1. ZrCuZn2 [Cmcm]: r2SCAN partial DOS of Zr 4d states at EF per eV and Zr atom 1.16, partial DOS of Cu 3d states at EF per eV and Cu atom 0.096, partial DOS of Zn 3d states at EF per eV and Zn atom 0.014
2. LiEu2AlSi2 [Ibam]: r2SCAN net magnetization 1.24 T, spin polarisation P(EF) 89 %
3. monoclinic Cu4K2Se9Y4 [#12]: r2SCAN shifted to the HSE06 gap computed onset–gap separation (E_onset − E_gap) 1.03 eV, direct-transition absorption onset at α = 10 × 10⁴ cm⁻¹ 3.00 eV, α_direct at λ = 589 nm 0.53 per μm, ideal PCE at 0.5 μm absorber thickness (direct transitions only) 10.8 %
4. triclinic Ag2SbTe5 [#2]: r2SCAN+rVV10 formation energy per atom 0.02 eV atom⁻¹